First-principles data

formula	case	theory	remark	result
SiH3* on Si-terminated C54-TiSi2(111)	-	rev-vdW-DF2	this method missed its lab check	formation energy with SiH4(g) and H2(g) as reference states -0.40 eV
a-SiO2/a-InGaZnO4 stack	interface 2	HISS	one small model of the interface; the same calculation in HSE06 missed its lab check	ΔE_V, E_V(a-InGaZnO4) − E_V(a-SiO2) 1.32 eV; conduction band step going from amorphous InGaZnO4 up to amorphous SiO2 3.67 eV
reduced-density amorphous InGaZnO4 (ρ = 4.75 g cm⁻³)	O atom (bonded to 2 Ga and 1 Zn; 2.79 Å from the defect) at an O vacancy holding two H (charge 0; as two H on metals; the missing O was bonded to 2 In and 1 Ga; nearest metals Ga at 1.7 Å, In at 2.0 Å, In at 2.4 Å, Ga at 3.3 Å and Zn at 3.8 Å)	HSE06 on r2SCAN geometries	such values missed their lab check; a learned potential made the glass; the sign means little, as η is near 1	¹⁷O QCC (C_Q) 4.73 MHz
gaseous Zr(OMe)3	name: trimethoxozirconium	binary-encounter-Bethe (BEB) theory on Hartree-Fock orbitals with an ωB97M-V threshold	not checked against measurements; Hartree-Fock's electronic state may differ from DFT's	total electron-impact ionization cross section at 8 eV 0.466 Å²; total electron-impact ionization cross section at 10 eV 0.894 Å²; total electron-impact ionization cross section at 12 eV 1.30 Å²; total electron-impact ionization cross section at 15 eV 2.89 Å²; total electron-impact ionization cross section at 20 eV 6.14 Å²; total electron-impact ionization cross section at 30 eV 11.4 Å²